Computed values

| Formula | Case | Theory | Remark | Result |
|---|---|---|---|---|
| W diffusion along the Σ9 (221)[1-10] symmetric tilt grain boundary in fcc Rh | - | DFT (r2SCAN) | this method missed its lab check | relative energy of substitutional W, referenced to the most stable W state there 0.00 eV; energy of the W–vacancy pair on the Rh lattice sites above the W ground-state configuration there 1.46 eV; relative energy of the W interstitial or interstitialcy, referenced to the most stable W state there 2.08 eV |
| W diffusion along the coincidence interface of Ru(0001) with two sheets of graphene | matched at 13:16 surface cells, rotated by 13.9°, graphene strained by -1% and -1% | rev-vdW-DF2 | the same calculation in r2SCAN missed its lab check; an idealized interface | relative energy of substitutional W, referenced to the most stable W state there 0.00 eV; energy of the W–vacancy pair on the Ru lattice sites above the W ground-state configuration there 1.17 eV |